InTi₄GeC₂ (P6̄m2), (112̄0) face, 7.7 Å thick | N12 | calculated VBM–CBM gap: 0.0 eV
AlGa₂In₂P₄Sb (Pm) | r2SCAN | calculated VBM–CBM gap: 0.0 eV
CrLaCl₆ (Fm3̄m) | RS-DDH | calculated VBM–CBM gap: 4.2 eV
Ti2Al (P63/mmc), (10-10) surface, 11.7 Å film | HSE12s | calculated VBM–CBM gap: 0.0 eV